Ra2NaAg3Si2S8 in P2 was studied in PET-MAD-S 1.6 (machine-learned potential), where its enthalpy of formation equals -1.18 eV atom⁻¹.
CdHg2ZnS4 in I-42m was studied in SevenNet-0 (machine-learned potential), where its enthalpy of formation equals -0.41 eV atom⁻¹.
Within r2SCAN+D3(BJ)-ATM, LaSeO3F in P21/m is found to have an enthalpy of formation of -2.55 eV atom⁻¹.
Within r2SCAN+SOC, the Sr-Ag compound Sr8Ag in I4/mmm (remark: doubtful: it includes the strain energy of another functional's geometry) is found to have an enthalpy of formation of 0.04 eV atom⁻¹.
GaB2P2Sb in P3m1 was studied in PET-MAD-S 1.6 (machine-learned potential), where its enthalpy of formation equals -0.05 eV atom⁻¹.
titanium tantalum germanide (TiTa2Ge6) in C222 was studied in PET-OMAD-S (machine-learned potential), where its enthalpy of formation equals -0.39 eV atom⁻¹.
Hf2Ti2BiSb in I4mm was studied in DFT-HSE06 (remark: doubtful: it includes the strain energy of another functional's geometry), where its enthalpy of formation equals -0.43 eV atom⁻¹.
Within DFT-PBEsol, barium strontium zinc fluoride (Ba3SrZn3F14) in P31m is found to have an enthalpy of formation of -3.24 eV atom⁻¹.
Within SevenNet-0+D3(BJ) (machine-learned potential), a sheet of HfSnS4 in P21/m (1 layer) is found to have an enthalpy of formation of -1.04 eV atom⁻¹.
Cd3S2Te in Imm2 was studied in DFT-r2SCAN, where its enthalpy of formation equals -0.72 eV atom⁻¹.
Within DFT-PBEsol, HgSb2 in I41/amd is found to have an enthalpy of formation of 0.08 eV atom⁻¹.
Within DFT-r2SCAN, CuCo2As2O8 in P-1 is found to have an enthalpy of formation of -1.23 eV atom⁻¹.